* CrBaSeO6 in C2, neutral neon interstitial defect, supercell of 27 atoms: GGA-PBEsol cell spin magnetic moment 6 Bohr magnetons, max. atomic spin moment ms 1.818 Bohr magnetons
* CuRbCs4O2Se in P4/mmm, barium dopant on a rubidium site, substitution level 1/4: r2SCAN+D3(BJ)-ATM cell spin magnetic moment 0.980 Bohr magnetons, max. atomic spin moment ms 0.012 Bohr magnetons
* TiFe2O5 in C2/c, zirconium dopant on a titanium site, substitution level 1/4: r2SCAN+rVV10 cell spin magnetic moment 0.000 Bohr magnetons, max. atomic spin moment ms 3.841 Bohr magnetons
* Rb2CoSe2 in Ibam, Fe substituting for Co, 1 in 6: r2SCAN+rVV10 (remark: not the ground state) cell spin magnetic moment 19 Bohr magnetons, max. atomic spin moment ms 3.519 Bohr magnetons
* chalcopyrite CuGaTe2 in I-42d, V substituting for Cu, 1 in 10: r²SCAN cell spin magnetic moment 4 Bohr magnetons, max. atomic spin moment ms 2.896 Bohr magnetons
* ReSSe in I-4m2, bromine dopant on a sulfur site, substitution level 1/8: GGA-PBEsol (remark: doubtful: the moment doesn't fit the electron count, so bands are partly filled on this k-mesh) cell spin magnetic moment 0.889 Bohr magnetons, max. atomic spin moment ms 0.226 Bohr magnetons
* Ge2Bi2STe4 in R3m, neutral germanium vacancy (next to 3 Te), supercell of 36 atoms: LDA (remark: doubtful) cell spin magnetic moment 0.002 Bohr magnetons
* kagome-staircase V2Ni3O8, platinum dopant on a nickel site (site 2 of 2), substitution level 1/6: vdW-DF-cx cell spin magnetic moment 10 Bohr magnetons, max. atomic spin moment ms 1.498 Bohr magnetons
* Cr2Si2O7 in C2/m, neutral oxygen vacancy (site 3 of 3), supercell of 33 atoms: r2SCAN+rVV10 (remark: not the ground state) cell spin magnetic moment 18 Bohr magnetons, max. atomic spin moment ms 2.755 Bohr magnetons
* Al3BN2P2 in P-4m2, neutral N vacancy, 64-atom cell: r2SCAN+D3(BJ) cell spin magnetic moment 1 Bohr magnetons
* 15R-SiC in R3m, molybdenum dopant on a silicon site (site 5 of 5), doped with 2.86% molybdenum: GGA-PBEsol cell spin magnetic moment 2 Bohr magnetons, max. atomic spin moment ms 0.980 Bohr magnetons
* NbInO4 in P2/c, phosphorus dopant on an oxygen site (next to 1 Nb), substitution level 1/16: GGA-PBEsol cell spin magnetic moment 1 Bohr magnetons, max. atomic spin moment ms 0.392 Bohr magnetons
* TiSrF5 in C2/c, zirconium dopant on a titanium site, substitution level 1/4: GGA-PBEsol cell spin magnetic moment 4 Bohr magnetons, max. atomic spin moment ms 0.998 Bohr magnetons
* Al2GaInP4 in P-4m2, neutral indium vacancy, supercell of 32 atoms: r²SCAN (remark: doubtful: the moment doesn't fit the electron count, so bands are partly filled on this k-mesh) cell spin magnetic moment 2.001 Bohr magnetons, max. atomic spin moment ms 0.262 Bohr magnetons
* chalcopyrite AlAgS2, tantalum dopant on a silver site, substitution level 1/10: r2SCAN+D3(BJ) cell spin magnetic moment 4 Bohr magnetons, max. atomic spin moment ms 1.807 Bohr magnetons
* TiS3 in P2_1/m, lead dopant on a sulfur site (site 3 of 3), substitution level 1/24: TM (remark: doubtful: the moment doesn't fit the electron count, so bands are partly filled on this k-mesh) cell spin magnetic moment 1.852 Bohr magnetons, max. atomic spin moment ms 0.367 Bohr magnetons